Relaxed structures from a DFT study of interstitial C near the interface of HfO2/SiO2 on Si(001) (model 2)

They can include metastable forms and reference structures, such as a clean host or a free molecule. Learned potentials proposed many of the starting structures, and made any amorphous part.

A periodic cell (CH4Hf33O130Si122, charge -1, net moment 1 μB), relaxed in r2SCAN:
290
Lattice="10.8885 0 0 0 10.8885 0 -0.2638 -0.329 39.0348" pbc="T T T"
O 7.92 7.979 0.202
O 2.717 8.056 0.254
O 2.622 2.575 0.35
Si 1.622 6.892 0.62
Si 8.985 9.174 0.576
Si 1.533 1.421 0.74
Si 7.294 1.616 0.66
Si 8.921 3.427 0.74
Si 6.812 6.875 0.703
Si 3.818 9.182 0.747
Si 3.706 3.702 0.816
Si 10.742 8.019 1.749
Si 5.418 2.516 1.879
Si 7.99 5.229 1.934
Si 10.731 2.523 1.968
Si 2.633 10.719 2.037
Si 2.584 5.305 2.085
Si 5.333 8.025 2.096
Si 8.054 10.753 2.059
Si 9.43 6.629 3.218
Si 4.05 1.191 3.327
Si 6.655 3.908 3.345
Si 1.187 9.333 3.274
Si 9.483 1.14 3.405
Si 1.169 3.931 3.356
Si 3.99 6.621 3.421
Si 6.666 9.422 3.417
Si 2.627 2.565 4.645
Si 8.083 7.992 4.642
Si 8.062 2.544 4.673
Si 5.328 5.243 4.747
Si 10.729 5.303 4.693
Si 2.57 8.002 4.671
Si 10.809 10.668 4.738
Si 5.312 10.743 4.774
Si 1.295 1.183 6.033
Si 1.235 6.639 6.046
Si 6.718 6.634 6.034
Si 6.709 1.212 6.076
Si 3.953 3.899 6.083
Si 9.394 3.915 6.052
Si 3.928 9.349 6.065
Si 9.417 9.326 6.071
Si 10.797 2.545 7.368
Si 5.348 2.561 7.427
Si 2.593 5.282 7.408
Si 8.048 5.275 7.41
Si 5.323 7.978 7.381
Si 10.781 7.978 7.421
Si 2.606 10.717 7.429
Si 8.053 10.711 7.407
Si 9.431 1.194 8.744
Si 6.689 9.328 8.748
Si 3.993 1.18 8.759
Si 1.245 3.907 8.757
Si 6.704 3.93 8.797
Si 3.965 6.635 8.777
Si 9.415 6.619 8.769
Si 1.245 9.345 8.784
Si 2.64 2.559 10.078
Si 8.117 2.582 10.12
Si 5.323 5.278 10.138
Si 10.758 5.25 10.112
Si 2.618 8.006 10.147
Si 8.055 7.976 10.108
Si 5.338 10.691 10.091
Si 10.733 10.682 10.106
Si 1.244 1.181 11.361
Si 6.742 1.166 11.384
Si 3.987 3.889 11.487
Si 1.205 6.621 11.456
Si 6.71 6.631 11.493
Si 9.374 9.328 11.509
Si 3.998 9.373 11.509
Si 9.451 3.936 11.563
Si 5.42 2.487 12.747
Si 0.004 2.517 12.798
Si 2.577 5.263 12.775
Si 10.717 7.94 12.85
Si 8.015 10.733 12.825
Si 2.565 10.768 12.754
Si 8.025 5.283 12.916
Si 5.405 8.032 12.853
Si 3.95 1.244 14.086
Si 9.476 1.171 14.099
Si 3.989 6.619 14.069
Si 1.24 9.352 14.089
Si 1.36 3.841 14.226
Si 6.705 3.797 14.231
Si 9.326 6.677 14.349
Si 6.652 9.471 14.312
Si 4.94 4.895 15.3
Si 2.803 8.163 15.337
Si 3.379 3.116 15.408
Si 10.512 4.909 15.365
Si 10.63 10.53 15.428
Si 8.36 2.642 15.519
Si 4.862 10.527 15.522
Si 8.273 8.45 15.677
O 9.403 3.837 15.915
O 3.855 9.287 15.916
O 9.511 9.468 16.034
H 0.389 0.284 16.608
O 2.104 7.431 16.622
O 0.388 5.333 16.73
H 5.249 5.255 16.717
O 8.041 1.864 16.932
O 5.061 0.382 16.984
O 3.799 2.709 16.99
O 7.567 8.292 17.184
Si 1.178 6.465 17.493
Si 4.65 1.672 17.884
O 0.04 7.389 18.185
Si 7.602 1.433 18.425
O 2.105 5.615 18.535
O 7.579 10.682 18.527
O 6.081 2.039 18.61
Si 7.579 9.07 18.603
O 3.588 1.471 19.136
O 3.905 7.396 19.073
O 4.155 9.93 19.397
O 8.646 2.003 19.546
O 6.331 8.511 19.519
O 8.871 8.548 19.465
Si 10.359 7.893 19.586
Si 3.066 6.154 19.692
Si 4.755 8.515 19.865
Si 3.649 0.314 20.224
O 4.161 5.122 20.251
O 0.568 8.778 20.313
O 10.001 6.573 20.532
O 10.484 3.756 20.585
O 6.772 5.773 20.741
Si 9.654 2.35 20.793
O 2.03 6.555 20.91
O 2.248 -0.138 20.963
O 10.74 1.105 20.982
Si 5.413 5.082 21.271
O 4.249 8.344 21.422
O 4.61 0.674 21.46
Hf 8.263 6.715 21.613
O 5.589 3.536 21.676
Hf 1.98 8.493 21.703
Hf 0.245 5.226 21.801
O 7.015 10.48 21.797
Si 1.027 0.523 21.918
O 8.801 2.391 22.188
O 9.11 8.662 22.283
Si 5.676 0.205 22.538
O 6.814 7.924 22.598
O 9.168 5.443 22.735
Si 7.681 9.319 22.72
O 0.7 10.001 22.707
O 5.077 5.727 22.789
O 1.652 1.587 22.92
O 0.584 7.324 22.966
O -0.013 3.752 23.108
O 2.065 4.994 23.115
O 6.044 1.472 23.5
O 2.914 8.175 23.523
Hf 5.408 3.549 23.612
Hf 4.921 7.722 23.605
O 5.32 9.945 23.656
Hf 9.113 3.291 23.917
Hf 10.422 8.811 24.012
Hf 1.623 3.184 24.131
O 7.992 9.92 24.197
O 3.695 2.811 24.328
O 7.21 3.967 24.272
Hf 1.988 6.529 24.454
O 8.995 7.659 24.937
O -0.116 2.385 25.211
O 3.835 6.542 25.18
O 6.161 7.519 25.248
Hf 6.667 0.393 25.268
O 8.279 1.835 25.272
O 0.689 5.197 25.358
O 0.045 10.215 25.419
O 0.696 7.801 25.611
O 5.243 4.385 25.856
O 9.117 4.46 25.909
Hf 10.005 6.305 26.113
O 5.845 1.967 26.189
O 2.056 3.308 26.155
Hf 9.824 0.814 26.305
Hf 3.946 2.766 26.431
Hf 7.191 3.602 26.4
Hf 7.581 8.556 26.352
O 5.69 10.048 26.455
O 8.22 10.493 26.598
Hf 5.207 6.313 26.749
Hf 0.245 3.683 27.035
Hf 1.208 9.386 27.126
O 3.115 8.829 27.229
O 3.384 1.004 27.304
O 9.03 7.563 27.437
O 6.872 5.234 27.529
O 9.769 2.3 27.7
O 6.366 7.778 27.785
O 0.124 0.04 27.885
O -0.158 5.521 27.865
Hf 4.506 10.16 28.16
O 7.282 2.802 28.309
O 3.901 3.546 28.329
O 3.876 6.245 28.252
O 0.794 7.994 28.474
O 1.148 2.722 28.552
O 6.499 10.15 29.071
Hf 2.95 1.934 29.211
Hf 9.97 7.113 29.277
Hf 2.761 7.758 29.294
O 2.401 10.032 29.268
O 4.641 0.857 29.488
Hf 10.576 1.362 29.465
Hf 7.198 4.496 29.52
Hf 6.649 1.28 29.591
O 4.533 8.613 29.634
O 8.667 0.783 29.68
O 8.9 5.446 29.752
Hf 6.49 8.145 29.805
Hf 4.171 4.828 30.015
O 5.981 6.058 29.984
O 8.633 8.46 30.005
O 5.674 3.219 30.262
O 1.574 1.261 30.523
O 2.75 6.073 30.535
O 2.927 3.326 30.83
O 10.568 10.483 30.817
O 10.534 2.845 31.049
O -0.137 6.44 30.998
O 1.83 8.239 31.109
Hf 1.701 10.206 31.238
Hf 8.59 10.313 31.259
O 7.879 3.788 31.363
O 7.019 1.102 31.531
Hf 9.722 4.721 31.58
O 6.909 9.095 31.645
Hf 1.415 2.75 32.049
O 4.988 4.783 32.139
O 3.415 10.318 32.202
Hf 6.161 2.898 32.317
Hf 1.559 6.547 32.272
O 0.808 4.603 32.5
O 5.389 7.457 32.663
O 4.659 1.655 32.842
O 1.164 0.766 32.931
Si 6.31 8.71 33.115
Si 4.756 6.034 33.184
O 8.895 10.36 33.232
Si 4.344 0.139 33.31
O 8.998 5.416 33.265
O 3.186 6.246 33.369
O 0.594 7.623 33.609
O 5.564 10.022 33.675
O 6.562 3.347 34.184
O 7.515 8.39 34.158
O 1.509 2.674 34.395
Si 1.537 0.977 34.498
O 5.591 5.773 34.525
Si 8.598 9.556 34.617
Si 9.214 5.202 34.846
C 3.29 0.332 34.873
O 10.141 3.862 35.009
Si 0.057 7.673 35.119
Si 6.383 4.554 35.229
O 9.969 8.957 35.249
O 10.016 6.413 35.518
O 0.503 0.489 35.624
Si 0.741 3.619 35.561
O 7.855 5.031 35.686
O 1.597 4.941 35.768
O 7.915 10.411 35.826
O 3.608 0.087 36.026
O 1.344 7.563 36.129
O 5.479 4.24 36.523
Si 1.928 6.183 36.781
O 0.659 2.715 36.894
O 3.545 6.169 36.941
Si 0.113 1.188 37.051
O 9.406 1.152 37.201
Si 8.281 -0.016 37.337
Si 4.672 5.17 37.577
O 7.023 0.641 38.139
O 1.128 5.883 38.168
O 8.944 9.644 38.185
O 0.791 0.478 38.32
H 9.028 3.515 38.396
O 5.748 6.041 38.403
O 3.903 4.1 38.481
H 4.189 9.441 38.575

A periodic cell (CH4Hf33O130Si122, charge +2), relaxed in HSE06:
290
Lattice="10.8885 0 0 0 10.8885 0 -0.2638 -0.329 39.0348" pbc="T T T"
O 7.94 7.98 0.214
O 2.72 8.067 0.295
O 2.647 2.569 0.397
Si 9.005 9.168 0.592
Si 7.353 1.633 0.661
Si 1.62 6.914 0.675
Si 6.828 6.889 0.727
Si 1.565 1.427 0.829
Si 8.965 3.437 0.766
Si 3.824 9.188 0.781
Si 3.716 3.706 0.871
Si 10.753 8.037 1.793
Si 5.457 2.52 1.881
Si 8.018 5.241 1.94
Si 10.755 2.539 2.016
Si 2.594 5.316 2.122
Si 5.353 8.039 2.116
Si 2.667 10.72 2.094
Si 8.078 10.76 2.059
Si 9.447 6.637 3.236
Si 4.093 1.206 3.345
Si 6.687 3.915 3.346
Si 1.205 9.341 3.307
Si 9.502 1.141 3.419
Si 1.19 3.946 3.392
Si 4.014 6.631 3.436
Si 6.689 9.44 3.425
Si 2.659 2.576 4.658
Si 8.087 2.552 4.68
Si 5.358 5.249 4.749
Si 10.746 5.319 4.715
Si 2.596 8.008 4.688
Si 8.102 8.006 4.65
Si 10.829 10.68 4.758
Si 5.344 10.757 4.79
Si 1.322 1.194 6.036
Si 6.74 6.643 6.033
Si 6.739 1.224 6.084
Si 3.983 3.911 6.086
Si 9.416 3.923 6.058
Si 1.26 6.649 6.056
Si 9.439 9.335 6.078
Si 3.955 9.361 6.068
Si 5.377 2.573 7.433
Si 10.824 2.556 7.371
Si 2.621 5.293 7.412
Si 8.071 5.287 7.412
Si 5.349 7.989 7.382
Si 10.809 7.992 7.428
Si 2.632 10.728 7.432
Si 8.081 10.724 7.414
Si 9.459 1.206 8.743
Si 6.713 9.34 8.743
Si 4.019 1.191 8.754
Si 1.273 3.916 8.753
Si 6.729 3.944 8.795
Si 3.991 6.648 8.772
Si 9.445 6.627 8.761
Si 1.269 9.363 8.786
Si 2.665 2.566 10.079
Si 8.144 2.595 10.121
Si 5.349 5.294 10.136
Si 10.785 5.259 10.109
Si 2.642 8.016 10.147
Si 8.087 7.989 10.1
Si 5.366 10.705 10.089
Si 10.762 10.704 10.113
Si 1.27 1.2 11.369
Si 6.771 1.177 11.377
Si 1.234 6.625 11.447
Si 4.015 3.899 11.477
Si 6.746 6.642 11.472
Si 9.405 9.341 11.499
Si 4.025 9.385 11.498
Si 9.482 3.945 11.559
Si 5.451 2.5 12.743
Si 0.034 2.537 12.817
Si 2.605 5.273 12.775
Si 10.749 7.948 12.843
Si 5.45 8.045 12.828
Si 8.049 10.75 12.823
Si 2.589 10.777 12.753
Si 8.048 5.295 12.904
Si 4.045 6.625 14.027
Si 9.508 1.181 14.105
Si 3.976 1.26 14.069
Si 1.266 9.359 14.083
Si 6.733 3.813 14.22
Si 1.378 3.876 14.247
Si 9.346 6.688 14.326
Si 6.679 9.484 14.291
Si 4.969 4.906 15.286
Si 2.859 8.164 15.286
Si 3.403 3.128 15.396
Si 10.521 4.941 15.383
Si 10.658 10.533 15.43
Si 8.382 2.658 15.513
Si 4.891 10.539 15.495
Si 8.295 8.457 15.652
O 9.42 3.855 15.899
O 3.891 9.295 15.868
O 9.527 9.472 16.007
O 2.207 7.364 16.548
H 0.411 0.271 16.62
H 5.262 5.267 16.704
O 0.33 5.405 16.768
O 8.053 1.889 16.927
O 5.085 0.378 16.962
O 3.823 2.712 16.97
O 7.594 8.298 17.169
Si 1.218 6.513 17.451
Si 4.662 1.665 17.854
O 0.163 7.579 18.083
Si 7.607 1.441 18.404
O 2.097 5.657 18.522
O 7.638 10.686 18.509
O 6.084 2.02 18.597
Si 7.603 9.086 18.57
O 3.591 1.443 19.092
O 4.02 7.329 19.066
O 4.119 9.886 19.384
O 8.621 2.005 19.549
Si 10.438 7.932 19.501
O 8.863 8.473 19.47
O 6.373 8.556 19.532
Si 3.089 6.145 19.671
Si 4.787 8.502 19.848
Si 3.653 0.302 20.186
O 4.107 5.049 20.256
O 10.089 6.564 20.341
O 0.553 8.839 20.32
O 6.685 5.837 20.616
O 10.466 3.669 20.672
Si 9.646 2.26 20.785
O 10.726 1.012 20.887
O 2.083 6.63 20.871
O 2.269 -0.122 20.975
Si 5.407 5.073 21.211
Hf 8.211 6.904 21.254
O 4.626 0.672 21.411
O 4.282 8.355 21.408
O 5.661 3.551 21.664
Hf 2.013 8.509 21.652
Hf 0.084 5.249 21.771
Si 1.003 0.514 21.873
O 7.033 10.559 21.875
O 8.844 2.208 22.215
O 9.082 8.772 22.272
O 9.076 5.697 22.435
Si 5.646 0.24 22.537
O 6.793 7.953 22.5
O 5.066 5.711 22.747
Si 7.63 9.334 22.747
O 0.731 10.013 22.72
O 1.496 1.667 22.857
O 0.597 7.324 22.915
O 1.939 4.968 23.042
O 10.635 3.944 23.301
O 5.931 1.492 23.541
Hf 4.924 7.714 23.524
O 2.924 8.137 23.477
Hf 5.375 3.601 23.582
O 5.286 9.963 23.643
Hf 10.417 8.759 23.889
Hf 9.018 3.047 23.962
Hf 1.485 3.214 24.103
O 3.601 2.99 24.299
O 7.202 3.891 24.306
O 7.855 9.804 24.29
Hf 1.997 6.494 24.374
O 9.032 7.532 24.832
O 10.62 2.244 25.224
O 3.83 6.539 25.16
O 6.163 7.499 25.192
Hf 6.487 0.321 25.299
O 8.137 1.733 25.4
O 0.776 5.131 25.396
O -0.142 10.11 25.419
O 0.701 7.727 25.554
O 5.238 4.406 25.85
O 9.106 4.341 25.961
Hf 10.032 6.19 26.01
O 1.895 3.081 26.134
O 5.716 1.968 26.194
Hf 7.706 8.467 26.19
Hf 9.695 0.696 26.381
Hf 3.857 2.842 26.379
Hf 7.12 3.507 26.403
O 5.44 10.091 26.466
Hf 5.225 6.346 26.685
O 8.075 10.399 26.656
Hf 0.136 3.556 27.026
Hf 1.021 9.257 27.034
O 9.18 7.543 27.326
O 2.937 8.996 27.285
O 3.327 1.134 27.37
O 6.858 5.18 27.526
O 6.513 7.779 27.696
O 9.684 2.16 27.819
O -0.175 5.444 27.82
O 0.031 -0.073 27.929
O 3.772 3.714 28.248
O 3.908 6.396 28.229
Hf 4.407 10.329 28.179
O 7.197 2.715 28.398
O 0.81 7.969 28.547
O 1.031 2.693 28.612
O 6.47 10.316 29.067
Hf 2.916 2.106 29.2
Hf 10.02 6.948 29.174
Hf 2.76 7.925 29.321
O 2.556 10.145 29.439
O 4.639 1.061 29.487
Hf 7.17 4.54 29.458
O 4.608 8.676 29.529
Hf 10.587 1.34 29.576
Hf 6.605 1.298 29.746
Hf 6.537 8.223 29.663
O 8.954 5.297 29.768
Hf 4.128 5.027 29.893
O 6.045 6.169 29.938
O 8.709 8.37 29.912
O 5.577 3.462 30.244
O 8.588 0.775 30.269
O 2.703 6.218 30.502
O 1.619 1.371 30.598
O 2.886 3.526 30.762
O -0.082 10.43 30.774
O -0.178 6.479 31.009
O 10.552 2.847 31.146
O 1.955 8.381 31.245
Hf 8.955 9.969 31.276
Hf 1.968 10.339 31.335
O 7.792 3.767 31.408
Hf 9.745 4.715 31.625
O 7.013 9.097 31.599
O 6.103 1.293 31.884
O 3.861 -0.258 31.967
Hf 1.514 2.868 32.093
O 4.939 5.083 32.13
Hf 6.058 3.391 32.303
Hf 1.519 6.653 32.274
O 0.813 4.681 32.497
O 5.342 7.639 32.749
Si 5.096 0.325 32.767
O 1.435 0.771 33.023
Si 6.457 8.729 33.098
O 3.803 2.599 33.169
O 8.982 10.288 33.231
O 8.963 5.346 33.304
Si 4.674 6.25 33.263
O 3.111 6.412 33.424
O 0.505 7.664 33.611
O 5.825 10.117 33.662
C 4.073 1.537 33.775
O 7.631 8.336 34.133
O 6.382 3.461 34.217
O 1.285 2.755 34.422
Si 1.671 1.161 34.56
O 5.501 5.897 34.578
O 3.34 1.087 34.748
Si 8.652 9.541 34.655
Si 9.137 5.255 34.908
Si 0.047 7.706 35.149
O 10.014 3.92 35.213
Si 6.272 4.667 35.291
O 10.033 9.038 35.321
O 9.937 6.494 35.513
Si 0.628 3.664 35.683
O 7.749 5.135 35.697
O 0.963 0.418 35.756
O 1.529 4.956 35.843
O 7.888 10.363 35.822
O 1.333 7.567 36.132
O 5.387 4.293 36.557
Si 1.888 6.206 36.843
O 0.678 2.675 36.943
O 9.558 0.998 37.01
O 3.5 6.2 36.995
Si 0.256 1.11 37.092
Si 8.35 -0.05 37.318
Si 4.621 5.215 37.652
O 7.151 0.7 38.116
O 1.079 5.932 38.217
O 8.974 9.62 38.19
O 0.831 0.448 38.416
H 9.084 3.469 38.408
O 5.73 6.069 38.437
O 3.872 4.13 38.536
H 4.175 9.451 38.596

A periodic cell (CH4Hf33O130Si122, charge +1, net moment 1 μB), relaxed in HSE06:
290
Lattice="10.8885 0 0 0 10.8885 0 -0.2638 -0.329 39.0348" pbc="T T T"
O 7.951 7.987 0.228
O 2.733 8.081 0.312
O 2.666 2.577 0.41
Si 9.02 9.176 0.587
Si 7.383 1.642 0.651
Si 1.633 6.922 0.661
Si 6.832 6.9 0.727
Si 1.58 1.433 0.817
Si 8.985 3.45 0.763
Si 3.84 9.201 0.784
Si 3.739 3.716 0.858
Si 10.767 8.043 1.788
Si 5.478 2.526 1.871
Si 8.028 5.25 1.936
Si 10.772 2.546 2.011
Si 2.611 5.325 2.109
Si 5.367 8.052 2.124
Si 2.68 10.732 2.095
Si 8.096 10.769 2.057
Si 9.46 6.646 3.232
Si 4.11 1.217 3.34
Si 6.7 3.921 3.341
Si 1.218 9.349 3.304
Si 9.518 1.151 3.416
Si 1.208 3.956 3.384
Si 4.024 6.639 3.433
Si 6.705 9.453 3.426
Si 8.115 8.014 4.649
Si 2.674 2.585 4.654
Si 8.1 2.559 4.678
Si 5.37 5.256 4.744
Si 10.76 5.325 4.709
Si 2.606 8.015 4.687
Si 10.842 10.687 4.756
Si 5.357 10.767 4.79
Si 1.335 1.202 6.033
Si 6.752 6.651 6.029
Si 6.751 1.233 6.083
Si 3.995 3.919 6.085
Si 9.43 3.931 6.054
Si 1.27 6.656 6.054
Si 9.451 9.343 6.076
Si 3.967 9.369 6.065
Si 5.387 2.58 7.433
Si 10.835 2.562 7.368
Si 2.631 5.299 7.411
Si 8.082 5.294 7.409
Si 5.359 7.995 7.38
Si 10.819 7.998 7.428
Si 2.642 10.735 7.43
Si 8.091 10.73 7.413
Si 9.469 1.213 8.742
Si 6.723 9.347 8.742
Si 4.028 1.197 8.753
Si 1.282 3.923 8.751
Si 6.74 3.951 8.794
Si 9.453 6.634 8.762
Si 4 6.654 8.771
Si 1.278 9.369 8.784
Si 2.673 2.571 10.079
Si 8.153 2.601 10.12
Si 5.358 5.3 10.135
Si 10.793 5.264 10.109
Si 2.65 8.021 10.147
Si 8.093 7.994 10.101
Si 5.374 10.71 10.089
Si 10.77 10.708 10.111
Si 1.277 1.205 11.368
Si 6.778 1.183 11.378
Si 1.241 6.631 11.448
Si 4.023 3.905 11.476
Si 6.751 6.648 11.476
Si 9.412 9.347 11.5
Si 4.032 9.389 11.499
Si 9.489 3.951 11.56
Si 5.457 2.505 12.744
Si 2.595 -0.106 12.752
Si 0.038 2.539 12.816
Si 2.612 5.277 12.775
Si 5.453 8.048 12.834
Si 10.754 7.952 12.844
Si 8.054 10.754 12.824
Si 8.055 5.3 12.907
Si 4.045 6.628 14.036
Si 9.511 1.187 14.108
Si 3.982 1.264 14.069
Si 1.272 9.365 14.081
Si 6.739 3.817 14.222
Si 1.384 3.877 14.243
Si 9.351 6.695 14.33
Si 6.684 9.489 14.294
Si 4.973 4.907 15.29
Si 2.855 8.167 15.295
Si 3.407 3.129 15.401
Si 10.529 4.945 15.38
Si 10.664 10.538 15.429
Si 8.385 2.662 15.52
Si 4.894 10.544 15.499
Si 8.297 8.463 15.66
O 9.424 3.861 15.893
O 3.894 9.298 15.862
O 9.534 9.476 16
H 0.419 0.277 16.617
O 2.189 7.385 16.556
H 5.269 5.268 16.706
O 0.355 5.397 16.754
O 8.054 1.897 16.93
O 5.081 0.384 16.961
O 3.82 2.711 16.97
O 7.592 8.306 17.166
Si 1.216 6.513 17.464
Si 4.657 1.665 17.866
O 0.137 7.552 18.09
Si 7.608 1.445 18.413
O 2.108 5.655 18.516
O 7.633 10.69 18.496
O 6.083 2.026 18.592
Si 7.595 9.089 18.578
O 3.586 1.443 19.096
O 4.016 7.329 19.057
O 4.102 9.89 19.37
Si 10.424 7.925 19.514
O 8.857 8.481 19.464
O 6.354 8.567 19.52
O 8.618 2.007 19.552
Si 3.089 6.147 19.679
Si 4.769 8.507 19.848
Si 3.64 0.297 20.193
O 4.108 5.052 20.258
O 0.552 8.838 20.306
O 10.072 6.563 20.358
O 6.68 5.836 20.624
O 10.455 3.674 20.672
Si 9.639 2.265 20.802
O 10.719 1.014 20.889
O 2.074 6.63 20.865
O 2.256 -0.12 20.976
Si 5.403 5.073 21.227
Hf 8.205 6.891 21.292
O 4.624 0.661 21.406
O 4.259 8.361 21.4
O 5.656 3.552 21.673
Hf 1.996 8.504 21.668
Hf 0.079 5.243 21.798
Si 0.989 0.51 21.882
O 7.021 10.544 21.87
O 8.831 2.206 22.221
O 9.066 8.755 22.272
Si 5.638 0.227 22.542
O 9.07 5.686 22.465
O 6.778 7.944 22.51
O 0.713 10.005 22.716
O 5.057 5.713 22.753
Si 7.619 9.325 22.753
O 1.485 1.659 22.864
O 0.585 7.323 22.912
O 1.92 4.972 23.04
O 10.626 3.92 23.297
O 5.925 1.478 23.541
O 2.911 8.137 23.481
Hf 5.375 3.591 23.601
Hf 4.912 7.705 23.551
O 5.274 9.946 23.638
Hf 10.397 8.753 23.916
Hf 9.01 3.03 23.987
Hf 1.477 3.213 24.113
O 3.589 2.98 24.285
O 7.202 3.874 24.312
O 7.854 9.803 24.288
Hf 1.982 6.495 24.389
O 9.014 7.529 24.84
O 10.616 2.236 25.237
O 3.818 6.532 25.156
O 6.15 7.487 25.201
Hf 6.489 0.315 25.311
O 8.134 1.718 25.409
O 0.757 5.129 25.383
O -0.15 10.109 25.421
O 0.678 7.725 25.547
O 5.236 4.397 25.823
O 9.09 4.333 25.96
Hf 10.014 6.181 26.021
O 1.889 3.095 26.131
O 5.714 1.962 26.187
Hf 7.681 8.454 26.219
Hf 9.689 0.688 26.409
Hf 3.848 2.826 26.374
Hf 7.109 3.504 26.438
O 5.44 10.074 26.461
Hf 5.214 6.325 26.707
O 8.069 10.385 26.664
Hf 0.125 3.54 27.038
Hf 1.009 9.26 27.052
O 3.313 1.124 27.346
O 9.142 7.506 27.337
O 2.923 8.98 27.257
O 6.817 5.159 27.555
O 6.49 7.764 27.708
O 9.669 2.161 27.829
O -0.183 5.425 27.819
O 0.015 -0.081 27.933
O 3.786 3.713 28.209
O 3.877 6.386 28.216
Hf 4.385 10.307 28.177
O 7.171 2.705 28.417
O 0.775 7.939 28.528
O 1.029 2.66 28.596
O 6.447 10.29 29.067
Hf 2.918 2.121 29.188
Hf 9.995 6.908 29.198
Hf 2.722 7.928 29.324
O 2.518 10.11 29.406
O 4.615 1.04 29.459
Hf 7.137 4.5 29.527
O 4.584 8.651 29.508
Hf 10.587 1.351 29.624
Hf 6.51 8.214 29.69
Hf 6.581 1.269 29.769
O 8.946 5.235 29.771
Hf 4.113 5.039 29.883
O 6.034 6.167 29.947
O 8.704 8.346 29.92
O 8.577 0.751 30.253
O 5.511 3.447 30.257
O 2.711 6.245 30.519
O 1.663 1.368 30.612
O 2.826 3.59 30.666
O -0.086 10.457 30.786
O -0.202 6.422 31.013
O 10.554 2.802 31.157
O 1.867 8.375 31.22
Hf 8.956 9.96 31.272
Hf 1.986 10.332 31.347
O 7.713 3.732 31.435
Hf 9.724 4.636 31.633
O 7.013 9.106 31.596
O 6.067 1.23 31.832
O 3.901 10.473 31.867
Hf 1.628 2.86 32.123
O 4.9 5.091 32.13
Hf 1.497 6.632 32.265
Hf 5.891 3.309 32.355
O 0.827 4.651 32.497
O 5.343 7.641 32.71
Si 5.005 0.314 32.752
O 3.731 2.624 32.947
O 1.54 0.735 33.048
Si 6.428 8.754 33.09
Si 4.655 6.271 33.245
O 8.985 10.287 33.228
O 8.997 5.32 33.318
O 3.094 6.454 33.425
O 0.49 7.671 33.597
C 4.171 1.603 33.736
O 5.78 10.122 33.658
O 7.605 8.353 34.13
O 6.429 3.556 34.197
O 1.272 2.734 34.418
Si 1.811 1.165 34.575
O 5.469 5.953 34.586
Si 8.642 9.541 34.641
O 3.425 1.268 34.825
Si 9.152 5.255 34.918
Si 0.048 7.713 35.134
O 10.006 3.915 35.268
Si 6.286 4.741 35.27
O 10.019 9.033 35.323
O 9.967 6.488 35.521
Si 0.639 3.643 35.67
O 7.755 5.214 35.707
O 1.057 0.417 35.763
O 1.535 4.944 35.842
O 7.894 10.365 35.825
O 1.34 7.573 36.119
O 5.422 4.338 36.552
Si 1.885 6.206 36.817
O 9.612 0.974 36.994
O 0.706 2.671 36.951
O 3.494 6.209 37.004
Si 0.315 1.097 37.064
Si 8.387 -0.047 37.3
Si 4.631 5.231 37.637
O 7.201 0.713 38.117
O 1.086 5.95 38.21
O 8.992 9.623 38.194
O 0.857 0.446 38.418
H 9.108 3.482 38.407
O 3.901 4.133 38.529
O 5.715 6.097 38.453
H 4.194 9.462 38.603
